Simulation summary

| formula | system | functional | remark | result |
|---|---|---|---|---|
| Co(EtCp)2 adsorbed on Si-terminated CoSi2(111) precovered with 2.0 (EtCp) per nm² | lateral cell area: 1.49 nm² | optB88-vdW//rev-vdW-DF2 | the same calculation in rev-vdW-DF2 missed its lab check on clean surfaces; includes a transfer of charge that depends on the cell, and is probably overstated; the search may have missed a lower arrangement of the layer | change in adsorption energy from the clean surface (positive if weaker) 0.70 eV |
| interstitial O₂ in an amorphous In–Ga–Zn oxide with atomic ratio In:Ga:Zn = 4:2:3 | at a site beside a void where it rests at charge 0 as a triplet O2 molecule, with O bonded to Zn at 2.32 Å, Zn at 2.37 Å, and O bonded to Zn at 2.23 Å | HSE06 (relaxed in HSE06) | a learned potential made the glass; not checked against measurements, and a related check on crystals missed; one site in one model; includes a lasting rearrangement of the glass | transition level below conduction band (-1/-2) 0.27 eV |
| indium gallium oxide (amorphous, 1 In per 5 Ga) | O atom (bonded to 1 In and 3 Ga at 1.89 to 2.46 Å), pristine, quenched model 4 | r2SCAN | such values missed their lab check; a learned potential made the glass | quadrupole coupling C_Q of ¹⁷O -2.16 MHz; field-gradient asymmetry η 0.87 |
| SiO₂ layer on the (1-100) surface of GaN | O atom (bonded to 1 H at 0.97 Å, 1 Si at 1.67 Å and 1 Ga at 2.05 Å; bonded to the added H; 1.0 Å into the amorphous SiO2 from the interface) at an N vacancy with added 2 H (charge +3; 0.3 Å into the amorphous SiO2 from the interface) in a stack | PBEsol ΔSCF on HSE06 geometries | atoms' shifts narrowly missed their lab check; one small model of the interface; atoms move off their sites; the passivant doesn't stay bonded at the defect; a lower structure may be missing | core-level O 1s binding-energy shift (relative to the same atom without the defect) 4.25 eV; initial-state part of the O 1s shift (relative to the same atom without the defect) 3.76 eV; final-state (screening) part of the O 1s shift (relative to the same atom without the defect) 0.49 eV |